First-principles data

crystal, space group, case, functional, remark, result
rhombohedral Mg2Pb3Se5, R-3m, constrained to the Pb3Cd2Se5 lattice, PBEsol, -, directionally averaged hole effective mass (harmonic mean) 0.161 m_e
monoclinic SbScSe3, P2_1/m, -, vdW-DF3-opt2, -, directionally averaged hole effective mass (harmonic mean) 0.682 m_e
C16H4Cl4N4, P-1, at 0.5 GPa, rVV10, doubtful, directionally averaged hole effective mass (harmonic mean) 1.259 m_e
rhombohedral Li2MgN2Zn, R3m, -, mTASK, -, directionally averaged hole effective mass (harmonic mean) 0.594 m_e
trigonal AlGeHSr, P3m1, -, LDA, -, directionally averaged hole effective mass (harmonic mean) 0.456 m_e
Ag2Zn2AlGaTe6, P1, -, r2SCAN, doubtful, directionally averaged hole effective mass (harmonic mean) 0.632 m_e
tetragonal C4CoHgN4Se4, I-4, +1.6% equibiaxial strain in (001), PBEsol, doubtful: it relaxed to a cell whose proportions differ from the given one's by over 8%, directionally averaged hole effective mass (harmonic mean) 1.959 m_e; maximum site-projected spin moment 2.255 μB; strain-induced change in total energy 0.577 meV/atom; average in-plane stress (tensile positive) 0.274 GPa
monoclinic C18H16O4S2, P2_1/c, under an applied pressure of 4 GPa, HLE16, doubtful, directionally averaged hole effective mass (harmonic mean) 3.273 m_e
bromoform (CHBr3), P6_3, -, HSE06+D3(BJ), doubtful, directionally averaged hole effective mass (harmonic mean) 4.386 m_e
MgAlInS2Te2, C2, on the lattice of CdAlInS2Te2, PBEsol, doubtful, directionally averaged hole effective mass (harmonic mean) 0.394 m_e
AuTePSe, R3m, -, HSE06, doubtful: the gap is so narrow that the bands may be inverted, directionally averaged hole effective mass (harmonic mean) 0.357 m_e
rhombohedral Hg4MgS3Se2, R3m, -, HSE06, doubtful: the gap is so narrow that the bands may be inverted, directionally averaged hole effective mass (harmonic mean) 0.118 m_e